Calculations on VRhSb (F-43m, #216) with DFT (r2SCAN) yield a bulk modulus of 144 GPa.